First-principles data

According to DD-RSH-CAM, interstitial Cr in zinc-blende InSb in F-43m (remark: this charge state isn't settled) has a distance from the Cr atom to its nearest neighbour, Sb (charge +1) of 2.86 Å.

At the HSE06 on r2SCAN geometries level, an O atom (bonded to 3 In; 3.08 Å from the defect) at an O vacancy holding one H (charge +1; as H on metal; the missing O was bonded to 3 In and 1 Zn; nearest metals In at 2.0 Å, In at 2.2 Å, Zn at 2.2 Å, In at 2.7 Å and In at 3.5 Å) in amorphous In-Ga-Zn oxide (In:Ga:Zn = 5:1:3) (remark: such values missed their lab check; a learned potential made the glass; the sign means little, as η is near 1) shows a quadrupole coupling C_Q of ¹⁷O of -2.98 MHz.

At the LAK on r2SCAN geometries level, an O atom (bonded to 3 Ga at 1.83 to 2.11 Å) in am-Ga₂O₃ (melt-quench model no. 1, without defects) (remark: such values missed their lab check; a learned potential made the glass) shows a quadrupole coupling C_Q of ¹⁷O of 4.60 MHz.

According to r2SCAN+rVV10//rev-vdW-DF2, SiH₂Cl* -> SiHCl* + H* on PtSi(011) with Si termination, in the b < a < c setting (remark: not checked against measurements) has a reaction energy (each species adsorbed separately) of -0.35 eV.

At the B2GP-PLYP-D3(BJ)//ωB97X-D3(BJ) level, the gas-phase dissociative ionization e⁻ + GaMe2Et → GaMe2 + C2H5⁺ + 2 e⁻ (remark: not checked against measurements) shows a thermochemical threshold energy at 0 K of 11.06 eV.

According to PBE0-D3(BJ)//ωB97X-D3(BJ), the gas-phase dissociation GeMe3F → GeMe2F + CH3 (remark: not checked against measurements) has a bond dissociation energy at 0 K of 3.38 eV.

According to PBE0-D3(BJ)//ωB97X-D3(BJ), the post-reactive complex for NiCl₂ + AlH₃ → NiHCl + AlH₂Cl (ligand exchange, gas phase) (spin multiplicity 3) (remark: not checked against measurements) has an enthalpy at 298 K relative to the separated reactants of -186.3 kJ/mol.

According to DD-PBE0 on r2SCAN+rVV10 geometries, rutile TiO2 with 1 Sn for Ti in 8 formula units ((110) film clamped to the lattice of SnO2, space group Cm) (remark: not checked against measurements) has a calculated band gap of 3.39 eV.

At the HSE06 hybrid DFT level, a substitutional As impurity at the Zr site in m-O₂Zr (charge 0, spin 1/2, about C1 symmetry, nucleus: O with 1 As at 1.79 Å and 2 Zr at 2.14 to 2.16 Å, 1.79 Å from the atom with the most spin) (remark: this charge is never the stable one) shows a principal ¹⁷O hyperfine value (smallest in size) of 6.00 MHz, a principal ¹⁷O hyperfine value (middle in size) of 6.52 MHz, a principal ¹⁷O hyperfine value (largest in size) of -14.8 MHz and a core-polarization part of the isotropic ¹⁷O hyperfine coupling of 5.27 MHz.

At the PBEsol (partly with r2SCAN force constants) + T-matrix and Boltzmann transport level, a substitutional Sb impurity at the Mg site in rocksalt MgO (+1 charge state, excluding phonon scattering by free carriers) (remark: the same calculation in r2SCAN missed its lab check on dopants that give free carriers; the defect's scattering is probably a little low) shows a lattice thermal conductivity at 300 K (1e17 defects/cm³) of 54.2 W/(m K), a lattice thermal conductivity at 300 K (1e18 defects/cm³) of 53.8 W/(m K), a lattice thermal conductivity at 300 K (1e19 defects/cm³) of 50.6 W/(m K), a lattice thermal conductivity at 300 K (1e20 defects/cm³) of 36.0 W/(m K) and a lattice thermal conductivity at 300 K (1e21 defects/cm³) of 14.7 W/(m K).

At the transition-state theory on HSE06-D3(BJ)//r2SCAN+rVV10 level, the reaction Ru(EtCp)2 → C14H17Ru* + H* (by C-H scission; Ru(EtCp)2 = bis(ethylcyclopentadienyl)ruthenium) at a full inhibitor layer of butylphosphonic acid (bound by BuPO3H2 + OH* → PC4H10O3* + H2O; 5.6 per nm²), less one molecule per cell, on Cu₂O(100) with 5.6×10¹⁴ cm⁻² bridging OH (copper native oxide model) (lateral cell area 1.43 nm², under 10 Pa of gas) (remark: not checked against measurements; a surface atom is drawn up, over an unknown barrier; from a constrained structure, not a true saddle; the reference layer relaxed to a lower form; with estimated vibrations) shows a Arrhenius activation energy of the reaction from the adsorbed state (250 °C) of 3.59 eV, a log10 of the rate constant of the reaction from the adsorbed state in s⁻¹ (250 °C) of -20.5 and a log10 of the reaction probability per collision (250 °C) of -33.0.

According to r2SCAN meta-GGA, wurtzite-type AlN with scandium substituted on 50% of the cation sites ((0001) film, +2% biaxial strain, one Al₂₄Sc₂₄N₄₈ SQS, single-domain) (remark: not checked against measurements) has an elastic constant C11 of 276 GPa, an elastic constant C12 of 159 GPa, an elastic constant C13 of 134 GPa, an elastic constant C33 of 111 GPa and an elastic constant C44 of 132 GPa.

At the HSE06 hybrid DFT level, host Ga-O bond close to the interface of an amorphous HfO₂ film on amorphous InGaZnO₄ (1.4 Å into the amorphous InGaZnO4 from interface 1, total charge 0, reaction: among the atoms of Ga-O + HF, a step that breaks Ga-O, In-O, In-O, In-O, In-F, In-O, In-O, Zn-O, Zn-O, O-Hf, O-Hf and Hf-O and forms Ga-F, Ga-O, Ga-O, Ga-O, In-O, In-O, In-O, In-O, Zn-O, O-Hf, Hf-O, Hf-O and Hf-H) (remark: one path at one site in one model; may include a change elsewhere in the stack; not checked against measurements) shows a reaction energy (final less initial state) of 1.12 eV.

According to transition-state theory on rev-vdW-DF2//r2SCAN+rVV10, MoCl5 adsorbed on a full inhibitor layer of acetylacetone (enol) (bound by Hacac → C5H7O2* + ½ H2; 3.3 per nm²), less one molecule per cell, on Mo(110) (clean surface) (lateral cell area 1.54 nm², under 10 Pa of gas) (remark: not checked against measurements; with estimated vibrations) has a log10 of the equilibrium fractional coverage by the intact molecule, ignoring reactions (400 °C) of 0.0.

According to CCSD(T)//ωB97X-D3(BJ), gaseous CuClBr (name: bromochlorocopper) (remark: not checked against measurements) has an adiabatic ionization energy (the cation is rearranged) of 10.02 eV, a vertical electron affinity of 4.36 eV, an adiabatic electron affinity of 4.39 eV and an anion vertical detachment energy of 4.55 eV.

According to RPBE//r2SCAN+rVV10, the etch step *Ru + *Br → RuBr(g) (the Ru is an adatom, and takes Br from the terrace) on Ru(0001) with 1.0 Br/nm² on the terrace (1.01 nm² slab cell) (remark: not checked against measurements; a structure isn't fully relaxed; its electronic state is in doubt) has a reverse barrier (from the adsorbed products) of 0.08 eV.

According to HISS, N on O's site in amorphous InGaZnO4 of low density (4.75 g/cm³) (at an O site originally bonded to Ga at 1.88 Å, Zn at 2.01 Å, In at 2.26 Å, In at 2.45 Å) (remark: a learned potential made the glass; not checked against measurements, and a related check on crystals missed; one site in one model) has a reaction energy of filling the O vacancy (negative if favourable) (from ½N2, charge 0 when empty and -1 when filled, Fermi level at the conduction band minimum) of -1.06 eV and a reaction energy of filling the O vacancy (negative if favourable) (from ½N2, charge +2 when empty and -1 when filled, Fermi level at the conduction band minimum) of -1.84 eV.

At the ωB97X-D3(BJ) level, gaseous RuCl2(CO)⁻ (doublet, anion of: carbonyldichlororuthenium) shows a Hirshfeld charge on the Ru atom of 0.12 e, a Hirshfeld charge on each Cl atom of -0.42 e, a Hirshfeld charge on the carbonyl ligand of -0.28 e, a Hirshfeld spin population on the Ru atom of 0.94, a Hirshfeld spin population on each Cl atom of 0.06 and a Hirshfeld spin population on the carbonyl ligand of -0.05.

According to optB88-vdW//rev-vdW-DF2, the reaction Cu(acac)2* → Cu(CH3C(O)CHC(CH2)O)(acac)* + H* on Al-terminated θ-CuAl2(001) precovered with 2.7 CH3CH(CH2)CH3 per nm² (1.83 nm² cell, acac: acetylacetonate) (remark: the same calculation in rev-vdW-DF2 missed its lab check on clean surfaces' barriers; the surface itself rearranges; the search may have missed a lower arrangement of the layer; the clean surface was searched harder than the layer) has an energy of the transition state less that on the clean surface, both relative to the gas of 0.39 eV.

At the RPBE level, the carbon-containing Σ = 7 (321)[1̄11] symmetrical tilt boundary in face-centred cubic Rh (1.23 solute atoms/nm²) (remark: the same calculation in r2SCAN missed its lab check) shows a segregation energy from its most stable site in bulk Rh (negative if bound) (most stable site) of -0.36 eV.

At the r2SCAN+rVV10//rev-vdW-DF2 level, the reaction cyclo[CCCHCHCHCH]* → CCHCHCHCHC* on Si-terminated TiSi(210) (axes b < c < a) (remark: the same calculation in rev-vdW-DF2 missed its lab check) shows an activation barrier from the adsorbed reactant of 1.18 eV.

At the HSE06 ΔSCF on r2SCAN geometries level, an In atom (with a share of the trapped electrons; neighbours O at 2.16, 2.22, 2.31 and 2.41 Å; nearest metal In at 3.19 Å; 1.85 Å from the defect) at an O vacancy (charge 0; the missing O was bonded to 3 In; nearest metals In at 1.9 Å, In at 2.0 Å, In at 2.3 Å, In at 3.5 Å and In at 3.8 Å) in amorphous phase of In-Ga-Zn-O with 10:1:1 cation stoichiometry (remark: not checked against measurements; a learned potential made the glass; it may ionize in a larger cell) shows a core-level In 3d binding-energy shift (relative to its element's mean in the defect-free film) of -0.44 eV.

At the r2SCAN meta-GGA level, an O atom (bonded to 1 In, 1 Ga and 1 Zn; 3.79 Å from the defect) at interstitial H (charge -1; as a hydroxyl; nearest metals In at 2.4 Å, Zn at 2.5 Å, In at 2.5 Å, In at 2.8 Å and In at 2.9 Å) in amorphous In-Ga-Zn oxide (In:Ga:Zn = 4:1:1) (remark: such values missed their lab check; a learned potential made the glass; metals trap two of the electrons, and in HSE06 such forms are almost never as stable as charge +1; includes a lasting rearrangement of the glass) shows a quadrupole coupling C_Q of ¹⁷O of 4.33 MHz and a field-gradient asymmetry η of 0.49.

At the r2SCAN+rVV10 level, one H atom interacting with a free-standing 1H-WS₂ monolayer containing one V_S on its top face (at the penetration transition state) shows a deformation energy of the sheet of 0.42 eV and a net spin moment of 1 μB.

According to rev-vdW-DF2, solid Os(tfac)2(CO)2 (P1̄ molecular crystal, 2 f.u. per primitive unit cell, hypothetical packing using the Ru analogue as template, disorder reduced to one ordered configuration) has a mean Os-C bond length of 1.873 Å, a mean Os-O bond length of 2.079 Å, a shortest intermolecular F-H contact of 2.25 Å, a shortest intermolecular O-H contact of 2.38 Å, a shortest intermolecular F-F contact of 2.75 Å and a shortest intermolecular Os-C contact of 4.32 Å.

At the r2SCAN+rVV10//rev-vdW-DF2 level, CHCCHCCH on the Al/Co-terminated (110) surface of CoAl (remark: the same calculation in rev-vdW-DF2 missed its lab check; the slab's lower magnetic state isn't used) shows a formation energy (against CH4(g) and H2(g)) of 5.67 eV.

At the rev-vdW-DF2 level, an adlayer of acac on Al-terminated RuAl(100) (1.07 nm² cell, acac: acetylacetonate) (remark: not checked against measurements; lies above a mixture of thinner and denser layers in rev-vdW-DF2) shows a mean formation energy per adsorbate (1.9 per nm², against CH4(g), H2O(g) and H2(g)) of 2.85 eV.

According to CCSD(T)//PBE0-D3(BJ), the gas-phase reaction AsH2(SH) → AsH + H2S (remark: not checked against measurements) has a reaction enthalpy at 298 K of 157.1 kJ/mol.

According to ωB97M-V//ωB97X-D3(BJ), the gas-phase ion-pair formation e⁻ + CH2NHMe → MeN=CH2⁺ + H⁻ + e⁻ (parent molecule: methylaminomethyl radical) (remark: not checked against measurements) has a thermochemical threshold energy at 0 K of 9.73 eV.

According to ωB97M-V//ωB97X-D3(BJ), gaseous GaF2(PMe3) (name: difluoro(trimethylphosphine)gallium) (remark: not checked against measurements) has an adiabatic electron affinity (the anion is in loosely held pieces) of 2.17 eV.

At the HSE06 hybrid DFT level, a Cu interstitial defect in orthorhombic ordered Hf₀.₅Zr₀.₅O₂ in #65 (remark: a lower state may be missing; this method missed its lab check on levels) shows a zero phonon line (electron capture at charge +2) of 3.01 eV, a relaxation energy (electron capture at charge +2) of 1.41 eV, a mean phonon energy (electron capture at charge +2) of 59 meV, a classical barrier to nonradiative capture (electron capture at charge +2) of 0.46 eV, an emission peak if radiative (electron capture at charge +2) of 1.61 eV and an emission width at 300 K (electron capture at charge +2) of 0.75 eV.

According to transition-state theory on r2SCAN+rVV10, the etch step *Ti + *OH + HBr(g) → *Ti-Br + H2O(g) (HBr turning OH into H2O; once the site has reacted with 1 HBr) on clean TiO₂ anatase (101) (A_cell = 1.16 nm²) (remark: not checked against measurements; the barrier may be largely the molecule's release from another site; the products lie above the transition state) has a log10 of the rate of crossing the barrier in s⁻¹ (from the gas at 1 Torr, per free site, 250 °C) of 4.4, a log10 of the rate of crossing the barrier in s⁻¹ (from the gas at 1 Torr, per free site, 600 °C) of 3.8, a log10 of the rate constant of crossing the barrier in s⁻¹ (from the adsorbed state, 25 °C) of 3.3, a log10 of the rate constant of crossing the barrier in s⁻¹ (from the adsorbed state, 250 °C) of 7.5 and a log10 of the rate constant of crossing the barrier in s⁻¹ (from the adsorbed state, 600 °C) of 9.8.